Calculated properties

An O atom (bonded to 2 In, 1 Ga and 1 Zn; 3.54 Å from the defect) at an O vacancy holding one H (charge -1; as H on metal; the missing O was bonded to 2 In and 1 Zn; nearest metals In at 2.0 Å, In at 2.1 Å, Zn at 2.4 Å, Ga at 2.8 Å and Ga at 2.9 Å) in InGaZnO4 in the amorphous state was studied in HSE06 on r2SCAN geometries (remark: such values missed their lab check; a learned potential made the glass; metals trap two of the electrons, and in HSE06 such forms are almost never as stable as charge +1), where its quadrupole coupling C_Q of ¹⁷O equals -3.09 MHz.